Calculated properties

Mg3Se2Te in Immm, no. 71, +1% (010) biaxial strain
functional: OFR2
harmonic mean of the directional hole effective masses: 0.522 m_0
ΔE vs. the undeformed cell: 1.570 meV atom⁻¹
direction-averaged in-plane stress σ_ip (positive for tension): 1.238 GPa

LiO2Ta in P63/mmc, no. 194
functional: r²SCAN
harmonic mean of the directional hole effective masses: 0.666 m_0

Al6Si5 in R-3c, no. 167, uniaxially strained by -1% along [0001]
functional: LDA
harmonic mean of the directional hole effective masses: 0.350 m_0
ΔE vs. the undeformed cell: 0.892 meV atom⁻¹
uniaxial stress (+ tensile, − compressive): -1.518 GPa

Ag3AsS4 in Pmn21, no. 31, +4.5% shear deformation between [100] and [010]
functional: MS-B86bl
harmonic mean of the directional hole effective masses: 1.011 m_0